First-principles data

Formula  Space group  Theory  Remark  ΔE_mix vs. R-3m LaY3Hf4O14 and R-3m LaY3Zr4O14 [meV atom⁻¹]
LaY3HfZr3O14  R-3m, rhombohedral  LAK  doubtful: it includes the strain energy of another functional's geometry  -0.339